Computed values

Q: What does PBEsol give for Sc3AsSe2 (C2/m)?
A: The average DOS within approximately ±0.4 eV of the Fermi level is 0.469 states/eV per atom.

Task: estimate the TM result for a neutral Re vacancy in CoRe2O8 (P-3) (33-atom cell).
Answer: average DOS within approximately ±0.4 eV of the Fermi level 0.216 states/eV per atom, spin polarization near the Fermi level -67.50 %, total magnetic moment per cell 10 μB and highest spin magnetic moment among all atomic sites 2.696 μB

Task: estimate the r²SCAN result for Cd substituting for Mg (13-fold site) in Mg3Sc4Cu (P4/mmm) (1 in 12).
Answer: average DOS within approximately ±0.4 eV of the Fermi level 0.886 states/eV per atom

Q: What does rev-vdW-DF2 give for V2ZnN (P63/mmc)?
A: The average DOS within approximately ±0.4 eV of the Fermi level is 0.679 states/eV per atom.